Simulation summary

formula; space group; system; theory; remark; result
HfSiO4; I41/amd; vanadium (V, which isn't a vacancy) on Hf's site; DD-RSH-CAM; this method missed its lab check; maximum stable charge state 1 e
rock-salt PbSe; Fm-3m; As on Pb's site; HSE06 hybrid DFT; this method missed its lab check; "maximum stable charge state 1 e; lowest stable charge state 0.00 e"
FeSi-type RuSi; P213; interstitial Mn; DD-RSH-CAM; "a lower state may be missing; a charge may not be stable; this method missed its lab check"; maximum stable charge state 2 e
rhombohedral Bi2Se3; R-3m; C_Bi defect; r²SCAN+rVV10 with HSE06 band edges; this method missed its lab check; "maximum stable charge state 1 e; lowest stable charge state 0.00 e"
monoclinic BiSbTe3; P2/m; Be_Sb defect, alloy with ordered site occupancies; DD-RSH-CAM; this method missed its lab check; "maximum stable charge state 0.00 e; lowest stable charge state -1 e"
Ga3AlP4; P-43m; Sn on Ga's site, an ordered alloy; HSE06 hybrid DFT; "a further charge may be stable; this method missed its lab check"; "maximum stable charge state 1 e; lowest stable charge state 0.00 e"
cubic ordered Ga0.875Al0.125As; F-43m; Fe_Al defect, alloy with ordered site occupancies; r²SCAN with HSE06 band edges; this method missed its lab check; "maximum stable charge state 0.00 e; lowest stable charge state -1 e"
single F adatom on a free-standing WS2 (2H) monolayer at 2% biaxial compression; -; -; dielectric-dependent range-separated hybrid r²SCAN; -; "highest stable charge state 1 e; most negative stable charge state -1 e"
Ge4SeS3; P-1; W on Ge's site, an ordered alloy, on the 2i site with 3 S neighbours at a mean 2.44 Å; r²SCAN+rVV10 with HSE06 band edges; -; "maximum stable charge state 1 e; lowest stable charge state -2 e"
cubic ordered Mg0.125Zn0.875Se; F-43m; F_i defect, alloy with ordered site occupancies; HSE06 hybrid DFT; "a lower state may be missing; this method missed its lab check"; "maximum stable charge state 1 e; lowest stable charge state -1 e"
β-SiC; -; B_Si defect; DD-RSH-CAM; "a further charge may be stable; this method missed its lab check"; "maximum stable charge state 0.00 e; lowest stable charge state -1 e"
B-Nb2O5; -; Au_Nb defect; r²SCAN with HSE06 band edges; a further charge may be stable; "maximum stable charge state 4 e; lowest stable charge state -4 e"
cubic ordered Mg0.25Zn0.75Se; P-43m; Pt_i defect, alloy with ordered site occupancies; DD-RSH-CAM; "a lower state may be missing; this method missed its lab check"; "maximum stable charge state 2 e; lowest stable charge state 0.00 e"
AlSb; F-43m; I on Sb's site; HSE06 hybrid DFT; a further charge may be stable; maximum stable charge state 2 e
zinc blende ZnS; -; Mn_i defect; HSE06 hybrid DFT; "a lower state may be missing; a further charge may be stable; this method missed its lab check"; "maximum stable charge state 2 e; lowest stable charge state 0.00 e"
InAlP2; P-4m2; Fe on In's site; HSE06 hybrid DFT; this method missed its lab check; "maximum stable charge state 0.00 e; lowest stable charge state -1 e"
cubic ordered AlSb0.125As0.875; F-43m; Se_As defect, ordered alloy, 24g site, 4 Al neighbours at a mean 2.47 Å; DD-RSH-CAM; this method missed its lab check; "maximum stable charge state 1 e; lowest stable charge state 0.00 e"
InAl3P4; P-43m; Cu on In's site, an ordered alloy; r²SCAN with HSE06 band edges; this method missed its lab check; "maximum stable charge state 1 e; lowest stable charge state -2 e"
cubic ordered AlSb0.75As0.25; P-43m; Ti_Al defect, alloy with ordered site occupancies; HSE06 hybrid DFT; this method missed its lab check; "maximum stable charge state 1 e; lowest stable charge state -1 e"
CuAu-ordered Ga0.5Al0.5As; -; Pd_Ga defect, alloy with ordered site occupancies; r²SCAN with HSE06 band edges; -; "maximum stable charge state 1 e; lowest stable charge state -2 e"
ZrO2; Pca21; Ce on Zr's site; DD-RSH-CAM; "a further charge may be stable; not checked against measurements"; maximum stable charge state 0.00 e
monoclinic As2Se3; P2_1/c; Cr_As defect, site 4e (3 × Se, mean bond length 2.42 Å); DD-RSH-CAM; "a further charge may be stable; this method missed its lab check"; "maximum stable charge state 1 e; lowest stable charge state -1 e"
zinc-blende AlP; F-43m; interstitial Au; DD-RSH-CAM; "a lower state may be missing; a further charge may be stable; this method missed its lab check"; "maximum stable charge state 1 e; lowest stable charge state -1 e"
corundum-type Ga2O3; -; Re_Ga defect; r²SCAN with HSE06 band edges; a further charge may be stable; "maximum stable charge state 4 e; lowest stable charge state 0.00 e"